With one-shot HSE06 on r2SCAN+rVV10 orbitals and geometries, we obtain for a substrate-free HfO₂ film with a thickness of 6 cation layers, cut parallel to the (010) plane of the polar Pca21 crystal (polar axis c, 2×1 cell, bare, doped with 2 Al for Hf and 1 O vacancy per 53 Å² cell, dopants in the middle layers) (remark: not checked against measurements; the doped film is only metastable) an E_sol (α-Al2O3 and m-HfO₂ references) of 0.594 eV per Al.